Task: estimate the r2SCAN+rVV10 with HSE06 band edges result for SnO [Pmn2<sub>1</sub>].
Answer: p-type doping limit above the VBM 0.05 eV and n-type Fermi-level limit below the conduction band edge -0.03 eV

Task: estimate the r2SCAN with HSE06 band edges result for the oxygen vacancy in KAgO [I4/mmm] (remark: further charges may be stable).
Answer: FWHM at 300 K of the luminescence from electron capture by a centre of charge +1 0.33 eV

Task: estimate the r2SCAN with HSE06 band edges result for a nitrogen self-interstitial in Li<sub>2</sub>CN<sub>2</sub> [I4/mmm] (at the chemical potential limit most favorable to the defect).
Answer: formation energy (E<sub>F</sub> = E<sub>g</sub>/2) 4.78 eV

Q: What does hybrid DFT (HSE06) give for a (10-11)-oriented surface of Sr<sub>3</sub>LaRhO<sub>6</sub> [R-3c] (outermost layer half a plane of Rh, subsurface O, from the bulk band edges)?
A: The EA is 1.1 eV.

Q: What does hybrid DFT (HSE06) give for Zn migration by the interstitial mechanism in C (diamond-cubic, charge 0) (remark: At the lowest form the closed shell isn't the lowest electronic state; In r2SCAN, at the lowest form, the triplet lies only -0.04 eV from the closed shell before it relaxes, and no path was calculated in it)?
A: The diffusion barrier along [1 0 -1] is 1.83 eV.

Q: What does DFT (r2SCAN) give for a (10-11)-oriented surface of SrIr<sub>2</sub>O<sub>6</sub> [P-31m] (outermost layer 2 O, subsurface Ir, from the bulk band edges)?
A: The E<sub>vac</sub> − E<sub>VBM</sub> is 5.4 eV.

Task: estimate the hybrid DFT (HSE06) result for a (010)-oriented surface of α'-Sr<sub>2</sub>SiO<sub>4</sub> (outermost layer O, subsurface Sr<sub>2</sub>SiO<sub>2</sub>, from the bulk band edges).
Answer: EA 0.2 eV

Q: What does DFT (r2SCAN) give for a (10-11)-oriented surface of beta-AgBiSe<sub>2</sub> (outermost layer half a plane of Bi, subsurface Se, from the bulk band edges)?
A: The E<sub>vac</sub> − E<sub>VBM</sub> is 4.2 eV.

Task: estimate the r2SCAN+rVV10 result for a (100)-oriented surface of MgHg<sub>4</sub>Te<sub>5</sub> [I-4m2] (outermost layer MgHg<sub>4</sub>Te<sub>5</sub>, subsurface MgHg<sub>4</sub>Te<sub>5</sub>).
Answer: average surface stress (f<sub>xx</sub> + f<sub>yy</sub>)/2 (positive in tension) 0.3 N/m

Task: estimate the r2SCAN+rVV10 with HSE06 band edges result for antisite zinc on the thulium sublattice in CsTmZnSe<sub>3</sub> [Cmcm] (at the chemical potential limit most favorable to the defect).
Answer: formation energy (E<sub>F</sub> = E<sub>g</sub>/2) 0.43 eV

Task: estimate the r2SCAN+rVV10 with HSE06 band edges result for lanthanum-site zirconium in BaLaAuTeSe<sub>2</sub> [Cmcm] (remark: further charges may be stable).
Answer: zero-phonon energy for hole capture at a centre of charge 0 1.13 eV, relaxation energy for hole capture in charge state 0 0.28 eV, mean energy of the phonons coupled to hole capture by a centre of charge 0 18 meV, lower-bound Huang-Rhys factor for capture of a hole by the defect with charge 0 16.0, ΔE<sub>b</sub> (classical, nonradiative hole capture, q = 0) 0.64 eV and peak photon energy emitted if hole capture by the 0 charge state is radiative 0.85 eV

Task: estimate the hybrid DFT (HSE06) result for Si on B's site in Sr3B2S6 [C2/c].
Answer: ε(+1/0) − E<sub>v</sub> 1.85 eV, E<sub>c</sub> − ε(+1/0) 1.45 eV, ε(0/-1) − E<sub>v</sub> 2.20 eV and E<sub>c</sub> − ε(0/-1) 1.10 eV

Q: What does hybrid DFT (HSE06) give for a (001)-oriented surface of Gd<sub>2</sub>OSe<sub>2</sub> [Pnma] (outermost layer Se, subsurface Gd, Gd, O, Se and Se, from the bulk band edges)?
A: The E<sub>vac</sub> − E<sub>VBM</sub> is 6.5 eV.

Q: What does DFT (r2SCAN) give for a (001)-oriented surface of Mn<sub>2</sub>RuSn [I-4m2] (outermost layer half a plane of MnSn, subsurface MnRu)?
A: The average surface stress (f<sub>xx</sub> + f<sub>yy</sub>)/2 (positive in tension) is 1.8 N/m.

Task: estimate the DD-RSH-CAM result for bismuth-site lead in Bi<sub>2</sub>O<sub>3</sub> [P2<sub>1</sub>/c] (Wyck. 4e, frac. coords [0.21, 0.59, 0.07]) (remark: further charges may be stable).
Answer: ε(+1/-1) − E<sub>v</sub> 1.03 eV and E<sub>c</sub> − ε(+1/-1) 2.87 eV

Task: estimate the DFT (r2SCAN) result for the (10-10) surface of K6CdO4 [P63mc] (ending in K over 2 K, from the bulk band edges).
Answer: E<sub>vac</sub> − E<sub>VBM</sub> 2.1 eV

Task: estimate the r2SCAN+rVV10 with HSE06 band edges result for the tin vacancy in Zn<sub>2</sub>Sn<sub>2</sub>As<sub>3</sub>P [C2] (at the chemical potential limit most favorable to the defect).
Answer: formation energy (E<sub>F</sub> = E<sub>g</sub>/2) 1.84 eV

Task: estimate the r2SCAN+rVV10 with HSE06 band edges result for a hydrogen interstitial defect in Ag<sub>3</sub>VSe<sub>3</sub>S [R3m] (at the chemical potential limit most favorable to the defect) (remark: further charges may be stable).
Answer: defect formation energy ΔH<sub>D</sub>,q (q = +1, E<sub>F</sub> = E<sub>V</sub>) 1.28 eV, defect formation energy ΔH<sub>D</sub>,q (q = 0, E<sub>F</sub> = E<sub>V</sub>) 1.23 eV and defect formation energy ΔH<sub>D</sub>,q (q = -1, E<sub>F</sub> = E<sub>V</sub>) 2.97 eV

Task: estimate the hybrid DFT (HSE06) result for a (101)-oriented surface of HgBeSe<sub>2</sub> [I-42d] (outermost layer half a plane of Se, subsurface Hg, from the bulk band edges).
Answer: E<sub>vac</sub> − E<sub>VBM</sub> 6.5 eV

Task: estimate the DFT (r2SCAN) result for the (111) surface of MgInCr4Se8 [F-43m] (ending in Cr over In).
Answer: vacuum work function 4.0 eV

Task: estimate the r2SCAN+U result for a (10-11)-oriented surface of Mn<sub>2</sub>TiO<sub>6</sub> [P-31m] (outermost layer O, subsurface O and Mn, from the bulk band edges).
Answer: E<sub>vac</sub> − E<sub>VBM</sub> 7.5 eV

Q: What does hybrid DFT (HSE06) give for a (010)-oriented surface of MgMn<sub>2</sub>Se<sub>3</sub> [Immm] (outermost layer MgMn<sub>2</sub>Se<sub>3</sub>, subsurface MgMn<sub>2</sub>Se<sub>3</sub>, from the bulk band edges)?
A: The EA is 2.8 eV.

Q: What does hybrid DFT (HSE06) give for a pair made of the boron vacancy and boron-site beryllium in h-BN [P6<sub>3</sub>/mmc] (remark: Be_B–v_B can rearrange into a lower defect; v_B can rearrange into a lower defect)?
A: The pairing energy (energy cost of separating the pair) for (Be<sub>B</sub>–V<sub>B</sub>)<sup>-1</sup> formed from Be<sub>B</sub><sup>-1</sup> + V<sub>B</sub><sup>0</sup> is 1.19 eV and the pairing energy (energy cost of separating the pair) for (Be<sub>B</sub>–V<sub>B</sub>)<sup>-2</sup> formed from Be<sub>B</sub><sup>-1</sup> + V<sub>B</sub><sup>-1</sup> is -0.33 eV.

Q: What does r2SCAN+rVV10 with HSE06 band edges give for barium-site lanthanum in Ba<sub>6</sub>Te<sub>3</sub>SeS<sub>2</sub> [C2/m] (Wyckoff 4i, at 0.24 0 0.73 in direct coordinates)?
A: The ε(+1/0) − E<sub>v</sub> is 2.31 eV and the E<sub>c</sub> − ε(+1/0) is 0.04 eV.

Task: estimate the hybrid DFT (HSE06) result for lanthanum-site holmium in La<sub>2</sub>Ti<sub>2</sub>O<sub>7</sub> [P2<sub>1</sub>] (position 2a, x/a = 0.28, y/b = 0.1, z/c = 0.61) (remark: 4f levels left out).
Answer: ε(0/-1) − E<sub>v</sub> 4.07 eV and E<sub>c</sub> − ε(0/-1) 0.49 eV

Task: estimate the r2SCAN with HSE06 band edges result for cadmium-site lithium in CdPdF<sub>6</sub> [R-3] (at the chemical potential limit most favorable to the defect) (remark: further charges may be stable).
Answer: formation energy (E<sub>F</sub> = E<sub>g</sub>/2) 0.84 eV

Q: What does DFT (r2SCAN) give for Si at infinite dilution in HfRhGa [P-62m] (remark: it replaces Ga)?
A: The ΔH<sub>soln</sub> (at solute saturation) is 0.32 eV and the volume change of the host lattice is -1.9 Å³ per solute atom.

Task: estimate the DFT (r2SCAN) result for the (001) surface of ErRh2Si2 [I4/mmm] (ending in Er over Si).
Answer: vacuum work function 2.8 eV

Q: What does r2SCAN with HSE06 band edges give for the aluminum vacancy in RuAl<sub>2</sub> [Fddd] (at the chemical potential limit most favorable to the defect)?
A: The formation energy (E<sub>F</sub> = E<sub>g</sub>/2) is 1.07 eV.

Q: What does DFT (r2SCAN) give for the (0001) surface of Zr6PtSb2 [P-62m] (ending in Zr3Pt over Zr3Sb2)?
A: The vacuum work function is 3.5 eV.

Q: What does DFT (r2SCAN) give for the neutral iridium vacancy in Ir<sub>3</sub>Si<sub>2</sub> [P-3m1] (1a position, fractional coordinates 0, 0, 0, iridium-rich environment)?
A: The ΔE<sub>f</sub> is 2.1 eV.

Task: estimate the PBE0 result for a vacancy of In next to interstitial H in bixbyite In2O3 [Ia-3].
Answer: pairing energy (energy cost of separating the pair) for (V<sub>In</sub>–H<sub>i</sub>)<sup>-2</sup> formed from V<sub>In</sub><sup>-3</sup> + H<sub>i</sub><sup>+1</sup> 2.55 eV